monoclinic Rb₃CeEr₂S₆ (C2/m, #12)
functional: r2SCAN+rVV10
heat of formation: -2.16 eV atom⁻¹

monoclinic Ca₂O(SO₄) (C2/m, #12)
functional: DFT-r2SCAN
mean Bader basin volume V_Bader of Ca: 13.2 Å³
mean Bader basin volume V_Bader of S: 3.4 Å³
mean Bader basin volume V_Bader of O: 15.8 Å³